Simulation summary

| formula | functional | remark | reaction energy at infinite separation of the adsorbed species [eV] |
|---|---|---|---|
| the reaction AlF3* → AlF2* + F* on Mo(110) | r2SCAN+rVV10//rev-vdW-DF2 | this method puts whole depositions too far uphill | 0.45 |